Computed values

formula & space group & system & theory & remark & result \\
\hline
InGaZnO$_{4}$ & P2/m, #10 & F-Al pair ($\mathrm{F_{i}}$–$\mathrm{Al_{Ga}}$), Ga and Zn ordered in rows, charge +2, spin 3/2, about C1 symmetry, nucleus: F with 1 Al at 1.84 Å and 2 Zn at 2.01 to 2.03 Å, part of the defect, 2.28 Å from the atom with the most spin & HSE06 hybrid DFT & in a test radical the isotropic part was over 25% off the all-electron value & isotropic ¹⁹F hyperfine coupling a 8.31 MHz; axial ¹⁹F hyperfine coupling b (A∥ = a + 2b) -10.9 MHz \\
SiH2(NHtBu)2 adsorbed on amorphous HfO2 with 6.7 OH per nm² & - & 0.42 intact molecules per nm² & r2SCAN+rVV10 & one small patch, and a learned potential made the glass & deformation energy of the surface 0.65 eV; deformation energy of the adsorbate 0.25 eV; interaction energy of the deformed adsorbate and surface -2.25 eV; nonlocal dispersion term of the adsorption energy -0.83 eV \\
alpha-quartz SiO$_{2}$ & - & N-Ge pair ($\mathrm{N_{O}}$–$\mathrm{Ge_{Si}}$), charge 0, spin 1/2, about C1 symmetry, nucleus: N with 1 Si at 1.71 Å and 1 Ge at 1.80 Å, part of the defect and with the most spin & HSE06 hybrid DFT & - & principal ¹⁴N hyperfine value (smallest in size) -15.6 MHz; principal ¹⁴N hyperfine value (middle in size) -16.2 MHz; principal ¹⁴N hyperfine value (largest in size) 106 MHz; core-polarization part of the isotropic ¹⁴N hyperfine coupling -40.3 MHz \\
bare Ru(0001) & - & HfCl4 adsorbed on a full inhibitor layer of methanesulfonic acid (bound by MeSO3H → CH3SO3* + ½ H2; 5.7 per nm²), less one molecule per cell,, 1.57 nm² cell & transition-state theory on r2SCAN+rVV10 & not checked against measurements; a better pose may have been missed; the inhibitors move aside, over an unknown barrier; with estimated vibrations & Arrhenius activation energy of molecular desorption (250 °C) 1.31 eV; log10 of the prefactor of molecular desorption in s⁻¹ (250 °C) 17.0; log10 of the rate constant of molecular desorption in s⁻¹ (150 °C) 1.3; log10 of the rate constant of molecular desorption in s⁻¹ (250 °C) 4.4; log10 of the rate constant of molecular desorption in s⁻¹ (350 °C) 6.4 \\
Ir(111), with a quarter layer of O in fcc hollows (2×2) & - & Hf atom (bonded to 4 Cl, and to O of the surface) of intact adsorbed HfCl4, coverage 0.98 per nm² & RPBE ΔSCF on r2SCAN+rVV10 geometries & not checked against measurements; less sure for a transition metal in a compound & core-level Hf 4f7/2 binding-energy shift (relative to Hf bonded to 4 Cl in gaseous HfCl4, after adding the adsorbate-free surface's work function) -2.43 eV \\
rutile (001) TiO$_{2}$/GeO$_{2}$ SL & - & 1 and 3 cation planes in turn, stress-free, space group Cmmm, the ideal rutile cell's axes a ≤ b, single domain at 0 K and fixed strain & DFT-LDA & the same calculation in r2SCAN+rVV10 missed its lab check; undoped rutile TiO2 comes out much too soft & mean static permittivity 23.1; static permittivity normal to the layers 18.4; static permittivity along a 25.4; static permittivity along b 25.4; static permittivity along c 18.4 \\
bare Mo(110) & - & surface Mo atom (bonded to H and 10 Mo, and to C of the adsorbate; 0.1 Å above the adsorbate-free surface's top heavy atom) beside reacted AlHMe2 (split into CH3Al (on Mo), H (on Mo) and CH3 (on Mo)), coverage 0.89 per nm² & r2SCAN on r2SCAN+rVV10 geometries & other products may be lower & Bader charge of Mo (ground state) 0.28 e; Bader charge of Mo (with the core hole, counting its charge) -0.17 e \\